wurtzite aluminum nitride, W on the Al site (W_Al) by DFT-HSE06 -> W–N nearest-neighbour bond length for charge +3 1.86 Å, off-center distance of the W dopant, charge state +3 0.04 Å, W–N nearest-neighbour bond length for charge +2 1.89 Å, off-center distance of the W dopant, charge state +2 0.11 Å, W–N nearest-neighbour bond length for charge +1 1.97 Å, off-center distance of the W dopant, charge state +1 0.20 Å
ordered Ga₀.₁₂₅Al₀.₈₇₅N (Cm), interstitial W (Wᵢ), atomically ordered alloy by DFT-r2SCAN (remark: this charge state isn't settled) -> W–N nearest-neighbour bond length for charge +3 2.11 Å, W–N nearest-neighbour bond length for charge +2 2.08 Å